DFT results

We ran r2SCAN+D4 on Sr2MgZn [Cmmm] and found that its density of states within about 0.4 eV of the Fermi energy is 0.759 states/eV per atom.
When ZrNbW [Imma] is calculated with optB86b-vdW, the density of states within about 0.4 eV of the Fermi energy is 1.103 states/eV per atom.
When Mo3TeS8 [R-3m] is calculated with rev-vdW-DF2, the density of states within about 0.4 eV of the Fermi energy is 0.683 states/eV per atom, the spin polarization near the Fermi level is 7.49 % and the largest single-site spin moment (m_max) is 0.499 μB.
When HfZrTiN3 [P63mc] is calculated with HISS, the density of states within about 0.4 eV of the Fermi energy is 0.236 states/eV per atom.
When Y3Cu2PdIn3 [P-62m] is calculated with r2SCAN, the density of states within about 0.4 eV of the Fermi energy is 0.536 states/eV per atom and the largest normal-mode wavenumber at the simulation cell's Brillouin-zone center is 173.9 cm-1.
We ran PBEsol on SrCaIr2Fe2Ge4 [C222] (remark: doubtful: it relaxed to a cell whose proportions differ from the given one's by over 8%) and found that its density of states within about 0.4 eV of the Fermi energy is 0.685 states/eV per atom, its spin polarization near the Fermi level is -40.32 %, its VRH shear modulus G is 56.89 GPa, its VRH Young's modulus is 145.2 GPa, its largest normal-mode wavenumber at the simulation cell's Brillouin-zone center is 278.2 cm-1 and its largest single-site spin moment (m_max) is 0.847 μB.
We ran r2SCAN+rVV10 on Sn2ReMoS8 [P3m1] and found that its density of states within about 0.4 eV of the Fermi energy is 0.197 states/eV per atom.
We ran LDA on MoNb5N6 [P-62m] and found that its density of states within about 0.4 eV of the Fermi energy is 0.221 states/eV per atom.
We ran r2SCAN+SOC on CdHgTl2Cl2 [P-4m2] (remark: doubtful) and found that its density of states within about 0.4 eV of the Fermi energy is 0.081 states/eV per atom.
When SrCaRh3Zn [R3m] is calculated with SG4, the density of states within about 0.4 eV of the Fermi energy is 0.902 states/eV per atom and the excess enthalpy over a mechanical mixture of R-3m Sr2Rh3Zn and R-3m Ca2Rh3Zn is 8.182 meV/atom.
When Hf3Rh3Ni2B [P-62m] is calculated with PBEsol, the density of states within about 0.4 eV of the Fermi energy is 0.463 states/eV per atom, the VRH shear modulus G is 102.3 GPa, the VRH Young's modulus is 265.3 GPa, the C11 is 365.2 GPa, the C12 is 144.5 GPa and the C13 is 157.6 GPa.
When CrCu3Te4 [P-43m] is calculated with PBEsol, the density of states within about 0.4 eV of the Fermi energy is 0.419 states/eV per atom, the spin polarization near the Fermi level is 76.25 %, the VRH shear modulus G is 15.72 GPa, the VRH Young's modulus is 40.07 GPa, the C11 is 48.19 GPa and the C12 is 20.30 GPa.
When Pt8Ag [I4/mmm] is calculated with r2SCAN+SOC, the density of states within about 0.4 eV of the Fermi energy is 1.213 states/eV per atom.
When RuPb2 [I4/mcm] is calculated with PBEsol, the density of states within about 0.4 eV of the Fermi energy is 0.871 states/eV per atom, the VRH shear modulus G is 46.84 GPa, the VRH Young's modulus is 122.6 GPa, the C11 is 176.3 GPa, the C12 is 67.26 GPa and the C13 is 79.86 GPa.
When PdNiAs [P-62m] is calculated with SCAN, the density of states within about 0.4 eV of the Fermi energy is 0.545 states/eV per atom.
We ran PBEsol on BaCa3Ir2Ag2N2 [Fmmm] and found that its density of states within about 0.4 eV of the Fermi energy is 0.375 states/eV per atom, its VRH shear modulus G is 41.20 GPa, its VRH Young's modulus is 105.6 GPa, its largest normal-mode wavenumber at the simulation cell's Brillouin-zone center is 904.8 cm-1, its excess enthalpy over a mechanical mixture of P4/mmm Ba2IrAgN and P4/mmm Ca2IrAgN is 45.72 meV/atom and its ν_H is 0.282.
When Ti6Nb3Ni2Pd [Cmmm] is calculated with optB88-vdW, the density of states within about 0.4 eV of the Fermi energy is 1.128 states/eV per atom.
We ran HSE06 on ZrMo4VN6 [R3] and found that its density of states within about 0.4 eV of the Fermi energy is 0.445 states/eV per atom.
When NiSbAs [P21/c] is calculated with PBEsol, the density of states within about 0.4 eV of the Fermi energy is 0.403 states/eV per atom, the VRH shear modulus G is 48.85 GPa, the VRH Young's modulus is 128.2 GPa, the ν_H is 0.312, the speed of sound (longitudinal, polycrystalline) is 4.806 km/s and the transverse elastic wave velocity in the polycrystal is 2.511 km/s.
When In5GaP5Bi [Pmm2] is calculated with HSE06, the density of states within about 0.4 eV of the Fermi energy is 0.046 states/eV per atom.
We ran BEEF-vdW on MoWNb2S4Se4 [Pmm2] and found that its density of states within about 0.4 eV of the Fermi energy is 0.498 states/eV per atom.
When NiGe [Pm-3m] is calculated with r2SCAN+rVV10, the density of states within about 0.4 eV of the Fermi energy is 0.453 states/eV per atom.
We ran HSEsol on TaTiRh4Al6 [I4/mmm] and found that its density of states within about 0.4 eV of the Fermi energy is 0.255 states/eV per atom.
We ran LAK on LaY3Ni4 [Cm] and found that its density of states within about 0.4 eV of the Fermi energy is 0.736 states/eV per atom.